DFT results

1. SiICH3* → SiCH3* + I* elementary reaction on Si-terminated ZrSi2 ((021) facet, axes c < a < b): r²SCAN+rVV10//rev-vdW-DF2 (remark: not checked against measurements) ΔEr (each adsorbed species calculated separately) -0.98 eV